Calculations on a neutral Y interstitial in LaYSc6 [P-6m2] (24-atom cell, from the pure elements) with MACE-MPA-0 (machine-learned potential) yield an E_form of 2.00 eV.